Calculated properties

RaSi2O2N2 [Pbcn, orthorhombic]; r²SCAN; radium electric field gradient (Vzz): 25.9 ×10²¹ V/m²; η of the EFG at Ra: 0.49; silicon electric field gradient (Vzz): -1.95 ×10²¹ V/m²; η of the EFG at Si: 0.50; oxygen electric field gradient (Vzz): 3.33 ×10²¹ V/m²; η of the EFG at O: 0.36
Ce2RbBr7 [Cmmm, orthorhombic]; r2SCAN+U; rubidium electric field gradient (Vzz): -1.34 ×10²¹ V/m²; η of the EFG at Rb: 0.73; Rb quadrupolar coupling constant CQ (absolute value): 4.32 MHz; highest ν_NQR(Rb): 2.34 MHz
CuPbF6 [P-1, triclinic]; r2SCAN+U; lead electric field gradient (Vzz): -18.8 ×10²¹ V/m²; η of the EFG at Pb: 0.11; copper electric field gradient (Vzz): -26.8 ×10²¹ V/m²; η of the EFG at Cu: 0.02; Cu quadrupolar coupling constant CQ (absolute value): 142 MHz; highest ν_NQR(Cu): 71.2 MHz
Al2PdFe [P4/mmm, tetragonal]; r²SCAN; aluminum electric field gradient (Vzz): 0.34 ×10²¹ V/m²; η of the EFG at Al: 0.00; Al quadrupolar coupling constant CQ (absolute value): 1.22 MHz; highest ν_NQR(Al): 0.365 MHz
Ir5VTi6 [Cmmm, orthorhombic]; r²SCAN; vanadium electric field gradient (Vzz): 1.67 ×10²¹ V/m²; η of the EFG at V: 0.02; V quadrupolar coupling constant CQ (absolute value): 2.10 MHz; highest ν_NQR(V): 0.449 MHz
PdYbF6 [R-3, rhombohedral]; r²SCAN; fluorine electric field gradient (Vzz): 17.2 ×10²¹ V/m²; η of the EFG at F: 0.13
IrRhYGe2 [P4/nmm, tetragonal]; r²SCAN; yttrium electric field gradient (Vzz): 1.36 ×10²¹ V/m²; η of the EFG at Y: 0.00; rhodium electric field gradient (Vzz): -2.19 ×10²¹ V/m²; η of the EFG at Rh: 0.00
Mg6Bi3Sb [Cmc21]; r2SCAN+rVV10; antimony electric field gradient (Vzz): -7.54 ×10²¹ V/m²; η of the EFG at Sb: 0.24; Sb quadrupolar coupling constant CQ (absolute value): 99.0 MHz; highest ν_NQR(Sb): 29.4 MHz